First-principles data

- Ag1 Cs1 K1 Sb1 (P21/m), neutral Ag-on-K antisite (AgK), 32-atom host supercell: DFT (r2SCAN) calculated largest gap near EF 1.095 eV, calculated ε(lowest unoccupied) − ε(highest occupied) 1.095 eV
- Ca4 Ir1 O6 (R-3c), In-for-Ir substitution (InIr), substitution level 1/4: r²SCAN+D3(BJ)-ATM (remark: doubtful: it includes the strain energy of another functional's geometry) energy of substitution -1.35 eV
- beta-indium monoselenide (P63/mmc), Nb-for-Se substitution (NbSe), substitution level 1/16: DFT (r2SCAN) (remark: doubtful: it includes the strain energy of another functional's geometry) energy of substitution 4.79 eV
- FeN2 (Pnnm): hybrid DFT (HSE06) net magnetic moment μ 0.00 μ_B/atom
- Cr3 Mo5 N8 (Pmm2), neutral C at an interstitial site (C_i), 32-atom supercell, elemental reference states: PET-OMat-S (machine-learned potential) ΔEf 2.67 eV
- Co1 Mn1 Rh1 Si1 (F-43m), (110) facet, slab thickness = 4.1 Å: DFT (PBEsol) work function Φ 4.70 eV
- Al3 Ga2 Zn2 (C2/m), (100) facet, slab thickness = 11.4 Å: DFT (PBEsol) surface energy per unit area 0.91 J/m^2
- Fe2 O3 Se2 Sm2 (I4/mmm): DFT (PBEsol) average volume per atom 15.3 Å3/atom